Formula & Space group & Method & Result \\
\hline
protactinium sulfide (PaS3) & P2_1/m, #11 & r2SCAN+rVV10 & average volume per atom 23 Å3/atom \\
TbBr2Cl & C2/m, #12 & r2SCAN+rVV10 & CB effective mass m_n* within the layers 1.2 m_0; m_e* (DOS) 2.7 m_0; conduction band effective density of states N_c at 300 K 1.1e+20 cm^-3; E_CB2 − E_CB1 0.06 eV; hole effective mass m_p* 1.9 m_0; hole effective mass parallel to the layers 2.8 m_0 \\